With r2SCAN, we obtain for GaAs (space group F-43m) doped with 6.9×10²⁰ cm⁻³ Hg occupying 3.12% of the Ga sublattice (periodically repeated neutral dopants, lattice constants fixed at the undoped r2SCAN values, no SOC) (remark: not checked against measurements) an energy of the conduction valley at L relative to the band edge (undoped host) of 0.409 eV and a change on doping in the energy of the conduction valley at L relative to the band edge of 0.017 eV.